First-principles data

DFT (r2SCAN) gives interstitial Cl in amorphous In-Ga-Zn-O with an In:Ga:Zn atomic ratio of 5:1:3 (Fermi level at the conduction band minimum, against ½Cl2) (remark: a learned potential made the glass; not checked against measurements) a standard deviation of the formation energy over sites, charge state -1 of 0.54 eV.
HSE06 (relaxed in HSE06) predicts that H interstitial in amorphous In-Sn-O (In:Sn = 9:1) (Fermi level at the conduction band minimum, against ½H2) (remark: a learned potential made the glass; not checked against measurements; some of its traps are shallow in r2SCAN, and may ionise in a larger cell) has a standard deviation of the formation energy over sites, charge state -1 of 0.54 eV.
hybrid DFT (HSE06) predicts that interstitial H in amorphous In2O3 (in cells of 150 atoms) (Fermi level at the conduction band minimum, against ½H2) (remark: a learned potential made the glass; not checked against measurements) has a standard deviation of the formation energy over sites, charge state +1 of 0.26 eV and a standard deviation of E_form across sites for q = -1 (only the hydride included at q = -1) of 0.38 eV.
HISS gives interstitial H in amorphous In-Ga-Zn-O with an In:Ga:Zn atomic ratio of 1:3:2 (Fermi level at the conduction band minimum, against ½H2) (remark: a learned potential made the glass; not checked against measurements) a standard deviation of the formation energy over sites, charge state +1 of 0.27 eV.